Calculated properties

- fergusonite YNbO4 (C2/c), F on O's site, site 8f at 0.16 0.29 0.66: r2SCAN with HSE06 band edges (remark: further charges may be stable) unpaired-spin count for q = +1 0.00, unpaired-spin count for q = 0 1, unpaired-spin count for q = -1 0.00
- KBaYSi2O7 (#14), Sr replacing K: r2SCAN with HSE06 band edges (remark: further charges may be stable) unpaired-spin count for q = +1 0.00, unpaired-spin count for q = 0 1
- MoS2 (#194), Nb replacing Mo: r2SCAN+rVV10 with HSE06 band edges (remark: further charges may be stable; The perfect crystal gains by a distortion that a defect or a carrier set off in another calculation, so it is probably unstable at 0 K, and these numbers are for the undistorted form) unpaired-spin count for q = 0 1, unpaired-spin count for q = -1 0.00
- AgSnO(AsO4) (#15), Sn antisite on the As site: r2SCAN with HSE06 band edges (remark: further charges may be stable) unpaired-spin count for q = 0 1, unpaired-spin count for q = -1 0.00
- beta-PtO2 (Pnnm), Pt vacancy: r2SCAN with HSE06 band edges (remark: further charges may be stable) unpaired-spin count for q = 0 4, unpaired-spin count for q = -1 3, unpaired-spin count for q = -2 2, unpaired-spin count for q = -3 1
- cubic La2O3 (#206), Cl replacing O: r2SCAN with HSE06 band edges (remark: further charges may be stable) unpaired-spin count for q = +1 0.00, unpaired-spin count for q = 0 1
- β-Al2TiO5 (#63), Co replacing Ti: r2SCAN with HSE06 band edges unpaired-spin count for q = +2 3, unpaired-spin count for q = +1 2, unpaired-spin count for q = 0 1, unpaired-spin count for q = -1 2, unpaired-spin count for q = -2 3
- AgInP2Se6 (#163), Ag-site vacancy: r2SCAN+rVV10 with HSE06 band edges (remark: further charges may be stable) unpaired-spin count for q = 0 1, unpaired-spin count for q = -1 0.00
- orthorhombic Bi2SiO5 (#36), Pb replacing Bi: r2SCAN with HSE06 band edges unpaired-spin count for q = +1 0.00, unpaired-spin count for q = 0 1, unpaired-spin count for q = -1 0.00
- BaHI3O9 (P21/c), H vacancy: r2SCAN with HSE06 band edges (remark: further charges may be stable) unpaired-spin count for q = +1 0.00, unpaired-spin count for q = 0 1, unpaired-spin count for q = -1 0.00
- delafossite AgInO2, Ag antisite on the In site: r2SCAN with HSE06 band edges unpaired-spin count for q = +2 0.00, unpaired-spin count for q = +1 1, unpaired-spin count for q = 0 2, unpaired-spin count for q = -1 1
- double perovskite Ca2ScSbO6, Li replacing Ca: r2SCAN with HSE06 band edges (remark: further charges may be stable) unpaired-spin count for q = 0 1, unpaired-spin count for q = -1 0.00
- Sr2MgTeO6 (C2/m), Te vacancy: r2SCAN with HSE06 band edges unpaired-spin count for q = +4 0.00, unpaired-spin count for q = +3 1, unpaired-spin count for q = +2 0.00, unpaired-spin count for q = 0 0.00, unpaired-spin count for q = -1 1, unpaired-spin count for q = -2 0.00
- K2LiAlP2 (Ibam), Li on K's site: r2SCAN with HSE06 band edges unpaired-spin count for q = 0 0.00, unpaired-spin count for q = -1 1
- Sr3ScP3 (#14), Sr-site vacancy, 4e Wyckoff site, (x, y, z) = (0.31, 0.74, 0.79): r2SCAN+rVV10 with HSE06 band edges (remark: further charges may be stable) unpaired-spin count for q = +3 1, unpaired-spin count for q = +2 0.00, unpaired-spin count for q = -1 1, unpaired-spin count for q = -2 0.00
- Ga2TeS2 (I41md), Ni on Ga's site: r2SCAN+rVV10 with HSE06 band edges unpaired-spin count for q = 0 3, unpaired-spin count for q = -1 2, unpaired-spin count for q = -2 1